First-principles data

At the r²SCANh level, Ba2SrTeO6 (R-3) shows a static dielectric constant of 16.